## Ta6MoIr (I4/mmm)
r2SCAN results
resistivity–mean free path product along the worst axis: 18.6 ×10⁻¹⁶ Ω m²

## La2MgRh3P4 (P-4m2)
r2SCAN results
resistivity–mean free path product along the worst axis: 41.3 ×10⁻¹⁶ Ω m²

## WMo5 (C2/m)
r2SCAN results
resistivity–mean free path product along the worst axis: 7.78 ×10⁻¹⁶ Ω m²

## Co8Pd (I4/mmm)
r2SCAN results
resistivity–mean free path product along the worst axis: 8.31 ×10⁻¹⁶ Ω m²
transport spin polarization: 55 %

## HfNbSi (Pnma)
r2SCAN results
resistivity–mean free path product along the worst axis: 23.8 ×10⁻¹⁶ Ω m²

## Ir3Si2 (P-3m1)
r2SCAN results
resistivity–mean free path product along the worst axis: 15.8 ×10⁻¹⁶ Ω m²

## BaCu3Al2 (Cmcm)
r2SCAN results
resistivity–mean free path product along the worst axis: 25.7 ×10⁻¹⁶ Ω m²

## PdIn (Cmcm)
r2SCAN results
resistivity–mean free path product along the worst axis: 12.3 ×10⁻¹⁶ Ω m²

## Ta2CrAl3 (R-3m)
r2SCAN results
resistivity–mean free path product along the worst axis: 24.4 ×10⁻¹⁶ Ω m²

## DyCoC (P42/mmc)
r2SCAN results
resistivity–mean free path product along the worst axis: 117 ×10⁻¹⁶ Ω m²

## Sr4Pt3Au (Pmm2)
r2SCAN results
resistivity–mean free path product along the worst axis: 51.7 ×10⁻¹⁶ Ω m²

## BaSrPd2P2 (P-3m1)
r2SCAN results
resistivity–mean free path product along the worst axis: 218 ×10⁻¹⁶ Ω m²

## La6SbAs3Se2 (C2/m)
r2SCAN+rVV10 results
resistivity–mean free path product along the worst axis: 34.0 ×10⁻¹⁶ Ω m²

## CaRhAuGa2 (P4/nmm)
r2SCAN results
resistivity–mean free path product along the worst axis: 22.1 ×10⁻¹⁶ Ω m²

## HfCr2CP (Cmcm)
r2SCAN results
resistivity–mean free path product along the worst axis: 31.4 ×10⁻¹⁶ Ω m²
transport spin polarization: -28 %

## Bi3Sb (R3m)
r2SCAN+rVV10 results
resistivity–mean free path product along the worst axis: 194 ×10⁻¹⁶ Ω m²

## Ca2Au5Ga2 (P4/mmm)
r2SCAN results
resistivity–mean free path product along the worst axis: 21.2 ×10⁻¹⁶ Ω m²

## Y5ZrAg4 (P4/mmm)
r2SCAN results
resistivity–mean free path product along the worst axis: 35.1 ×10⁻¹⁶ Ω m²

## Y3PdAu2In3 (P-62m)
r2SCAN results
resistivity–mean free path product along the worst axis: 38.0 ×10⁻¹⁶ Ω m²

## CaIrGa6 (P4/mmm)
r2SCAN results
resistivity–mean free path product along the worst axis: 19.7 ×10⁻¹⁶ Ω m²

## Sc3RuGa3Si2 (P-62m)
r2SCAN results
resistivity–mean free path product along the worst axis: 40.4 ×10⁻¹⁶ Ω m²

## Hg3ReF6 (C2/m)
r2SCAN+rVV10 results
resistivity–mean free path product along the worst axis: 845 ×10⁻¹⁶ Ω m²
transport spin polarization: -44 %

## BiNi2Te3 (C2/m)
r2SCAN+rVV10 results
resistivity–mean free path product along the worst axis: 41.7 ×10⁻¹⁶ Ω m²

## Hf2Rh2Au (P4/mbm)
r2SCAN results
resistivity–mean free path product along the worst axis: 23.5 ×10⁻¹⁶ Ω m²

## Sn3S4 (R-3m)
r2SCAN+rVV10 results
resistivity–mean free path product along the worst axis: 90.5 ×10⁻¹⁶ Ω m²

## Sr2MgAu3Zn4 (P-4m2)
r2SCAN results
resistivity–mean free path product along the worst axis: 28.4 ×10⁻¹⁶ Ω m²

## Sr5In9 (R-3m)
r2SCAN results
resistivity–mean free path product along the worst axis: 76.3 ×10⁻¹⁶ Ω m²

## Mg2ScTi3S8 (R-3m)
r2SCAN results
resistivity–mean free path product along the worst axis: 789 ×10⁻¹⁶ Ω m²

## La2MgSnC (P4/mmm)
r2SCAN results
resistivity–mean free path product along the worst axis: 83.3 ×10⁻¹⁶ Ω m²

## La2Ni4Ga5 (Fmmm)
r2SCAN results
resistivity–mean free path product along the worst axis: 28.7 ×10⁻¹⁶ Ω m²

## Al5Si (P-62m)
r2SCAN results
resistivity–mean free path product along the worst axis: 5.84 ×10⁻¹⁶ Ω m²

## Fe4CoPt3 (I4/mmm)
r2SCAN results
resistivity–mean free path product along the worst axis: 13.6 ×10⁻¹⁶ Ω m²
transport spin polarization: 50 %